Q: What does PET-OMat-S (machine-learned potential) give for orthorhombic ordered Ba<sub>1.5</sub>Sr<sub>0.5</sub>GeO<sub>4</sub> (space group Amm2) (+4.5% shear deformation between [100] and [010])?
A: The strain energy per atom is 4.499 meV/atom and the shear stress σ<sub>s</sub> is 2.166 GPa.

Task: estimate the MACE-MPA-0 (machine-learned potential) result for tetragonal Zr<sub>2</sub>Si (dizirconium silicide) (space group I4/mcm) (under uniaxial strain of -0.75% in the [001] direction).
Answer: strain energy per atom 0.543 meV/atom and uniaxial stress σ (positive in tension) -1.199 GPa

Q: What does HSE06 hybrid DFT give for monoclinic Pd<sub>8</sub>Sn<sub>3</sub> (space group C2/m) (under uniaxial strain of +1.5% in the [100] direction)?
A: The strain energy per atom is 0.268 meV/atom and the uniaxial stress σ (positive in tension) is 0.372 GPa.

Task: estimate the MACE-MPA-0 (machine-learned potential) result for orthorhombic molybdenum hemicarbide (+1.5% biaxial strain parallel to (100), zero out-of-plane strain).
Answer: strain energy per atom 11.02 meV/atom and ⟨σ<sub>∥</sub>⟩ (tension positive) 9.150 GPa